Simulation summary

* Bi<sub>3</sub>Sn<sub>3</sub>Cu<sub>5</sub>Au (space group P3m1): mBEEF near-Fermi-level density of states (DOS, window half-width ≈ 0.4 eV) 0.384 states/eV per atom
* MgZrGa6 (space group P4/mmm), neutral Ga-on-Mg antisite, 32-atom cell: LDA near-Fermi-level density of states (DOS, window half-width ≈ 0.4 eV) 0.383 states/eV per atom
* A15 V<sub>3</sub>Ge (space group Pm-3n), Cr on the Ge site, 1 out of 8: BLYP near-Fermi-level density of states (DOS, window half-width ≈ 0.4 eV) 1.204 states/eV per atom
* Sn<sub>2</sub>Au<sub>3</sub>Sb<sub>2</sub> (space group C2/m): MS1 near-Fermi-level density of states (DOS, window half-width ≈ 0.4 eV) 0.409 states/eV per atom
* Zn<sub>9</sub>ScMg<sub>2</sub> (space group C2/m): r²SCAN near-Fermi-level density of states (DOS, window half-width ≈ 0.4 eV) 0.319 states/eV per atom
* A15 PtCr<sub>3</sub> (space group Pm-3n): r²SCAN near-Fermi-level density of states (DOS, window half-width ≈ 0.4 eV) 1.321 states/eV per atom
* CoNi3Cu2 (space group P-3m1): GGA-PBEsol near-Fermi-level density of states (DOS, window half-width ≈ 0.4 eV) 1.106 states/eV per atom, spin polarisation near the Fermi level -62.67 %, Hill shear modulus 89.99 GPa, aggregate Young's modulus Y (VRH) 235.6 GPa, elastic stiffness constant C<sub>11</sub> 359.0 GPa, elastic stiffness constant C<sub>12</sub> 143.9 GPa
* FeHf<sub>2</sub>Si<sub>2</sub> (space group C2/m): GGA-PBEsol near-Fermi-level density of states (DOS, window half-width ≈ 0.4 eV) 0.565 states/eV per atom
* Ti3MnRh2 (space group P4/mmm), neutral Ti-on-Mn antisite, 24-atom cell: GGA-PBEsol near-Fermi-level density of states (DOS, window half-width ≈ 0.4 eV) 0.852 states/eV per atom
* Al<sub>2</sub>Pd (space group Fm-3m), Sc on the Al site, 1 out of 16: HISS near-Fermi-level density of states (DOS, window half-width ≈ 0.4 eV) 0.334 states/eV per atom
* Ta4Nb2VC7 (space group R3m), Si substituting for C (site 6 of 7), 14.3% Si: HSE near-Fermi-level density of states (DOS, window half-width ≈ 0.4 eV) 0.358 states/eV per atom
* V2Rh3Pt (space group Cmmm): GGA-PBEsol (remark: doubtful: it relaxed to a cell whose proportions differ from the given one's by over 8%) near-Fermi-level density of states (DOS, window half-width ≈ 0.4 eV) 0.945 states/eV per atom
* Au<sub>6</sub>TiY (space group Pmm2): r2SCAN+SOC near-Fermi-level density of states (DOS, window half-width ≈ 0.4 eV) 0.475 states/eV per atom
* HfZrAl4 (space group F-43m), neutral Zr vacancy, 24-atom cell: rVV10 near-Fermi-level density of states (DOS, window half-width ≈ 0.4 eV) 0.419 states/eV per atom
* L12 Pd<sub>3</sub>V, La on the vanadium site, 1 out of 8: SOGGA near-Fermi-level density of states (DOS, window half-width ≈ 0.4 eV) 0.894 states/eV per atom, spin polarisation near the Fermi level 69.03 %, largest atomic spin magnetic moment 1.381 μ_B
* ZnZrY (space group Cmcm), neutral Zn vacancy defect, periodic cell with 36 atoms: GGA-PBEsol near-Fermi-level density of states (DOS, window half-width ≈ 0.4 eV) 0.887 states/eV per atom
* K2TiNbO6 (space group P4mm), neutral O vacancy (site 4 of 4), 30-atom cell: HSE near-Fermi-level density of states (DOS, window half-width ≈ 0.4 eV) 0.000 states/eV per atom, total magnetic moment per cell 1 μ_B, largest atomic spin magnetic moment 0.485 μ_B
* Al<sub>2</sub>AuAg<sub>7</sub>Sb (space group Cm): r²SCAN near-Fermi-level density of states (DOS, window half-width ≈ 0.4 eV) 0.278 states/eV per atom, Hill shear modulus 24.68 GPa, aggregate Young's modulus Y (VRH) 68.21 GPa, ν<sub>VRH</sub> 0.382, polycrystalline longitudinal sound velocity 3.661 km/s, transverse sound velocity v<sub>t</sub> of the polycrystalline aggregate 1.600 km/s
* CuMgSTe (space group Cc): TM near-Fermi-level density of states (DOS, window half-width ≈ 0.4 eV) 0.274 states/eV per atom
* Sr3NbTi2O9 (space group P-3m1), neutral Ti-on-Sr antisite (site 2 of 2), 30-atom cell: r²SCAN near-Fermi-level density of states (DOS, window half-width ≈ 0.4 eV) 0.239 states/eV per atom
* Ta<sub>4</sub>B<sub>3</sub>Sn (space group P6<sub>3</sub>/mmc), neutral Sn-on-Ta antisite (6-fold site), periodic cell with 48 atoms: HISS near-Fermi-level density of states (DOS, window half-width ≈ 0.4 eV) 0.205 states/eV per atom
* PdTa (space group P4/mmm), neutral Pd vacancy defect, periodic cell with 32 atoms: GGA-PBEsol near-Fermi-level density of states (DOS, window half-width ≈ 0.4 eV) 0.736 states/eV per atom
* Hf<sub>3</sub>Ge<sub>2</sub> (space group P4/mbm), Ru on the Ge site, 1 out of 12: optPBE-vdW near-Fermi-level density of states (DOS, window half-width ≈ 0.4 eV) 0.700 states/eV per atom
* Ba<sub>2</sub>Ir<sub>2</sub>BSn<sub>2</sub> (space group C2/m), Pb on the Sn site, 1 out of 8: vdW-DF3-opt1 near-Fermi-level density of states (DOS, window half-width ≈ 0.4 eV) 0.438 states/eV per atom
* Ga<sub>7</sub>Cu<sub>2</sub>Y<sub>3</sub> (space group C2/m): r²SCAN near-Fermi-level density of states (DOS, window half-width ≈ 0.4 eV) 0.296 states/eV per atom
* PdYCa<sub>2</sub>Sr (space group P2/m), Pt on the Pd site, 1 out of 6: HSE near-Fermi-level density of states (DOS, window half-width ≈ 0.4 eV) 0.718 states/eV per atom
* In<sub>2</sub>AuBaGe (space group I4mm), neutral Au vacancy defect, periodic cell with 25 atoms: r²SCAN near-Fermi-level density of states (DOS, window half-width ≈ 0.4 eV) 0.360 states/eV per atom
* SrGa2Al (space group Pnma): GGA-PBEsol near-Fermi-level density of states (DOS, window half-width ≈ 0.4 eV) 0.330 states/eV per atom, Hill shear modulus 39.40 GPa, aggregate Young's modulus Y (VRH) 95.41 GPa, ν<sub>VRH</sub> 0.211, polycrystalline longitudinal sound velocity 4.768 km/s, transverse sound velocity v<sub>t</sub> of the polycrystalline aggregate 2.886 km/s
* Sn<sub>2</sub>Fe (space group I4/mcm): mBEEF (remark: not the ground state) near-Fermi-level density of states (DOS, window half-width ≈ 0.4 eV) 0.538 states/eV per atom, spin polarisation near the Fermi level -20.17 %, largest atomic spin magnetic moment 2.420 μ_B [measured: ordered moment 1.64 μB (C16 (CuAl2 type), for Fe, 5 K)]
* Ta<sub>3</sub>Zr<sub>2</sub>Ge<sub>4</sub> (space group P2<sub>1</sub>/c): optB86b-vdW near-Fermi-level density of states (DOS, window half-width ≈ 0.4 eV) 0.372 states/eV per atom
* A15 Mo3Pt (space group Pm-3n), Nb substituting for Mo, 1 in 24: r²SCAN near-Fermi-level density of states (DOS, window half-width ≈ 0.4 eV) 0.965 states/eV per atom
* AuBa<sub>2</sub> (space group I4/mcm), neutral Ba vacancy defect, periodic cell with 24 atoms: HISS near-Fermi-level density of states (DOS, window half-width ≈ 0.4 eV) 0.765 states/eV per atom